Within a collision-limit estimate on ωB97M-V//PBE0-D3(BJ), the gas-phase reaction Ni(CO)3(PEt3) → Ni(CO)3 + PEt3 (remark: not checked against measurements; unsure, as CCSD(T) disagrees) is found to have a log10 of an upper bound on the high-pressure rate constant in s⁻¹ (200 °C) of 4.4, a log10 of an upper bound on the high-pressure rate constant in s⁻¹ (300 °C) of 7.1 and a log10 of an upper bound on the high-pressure rate constant in s⁻¹ (400 °C) of 8.9.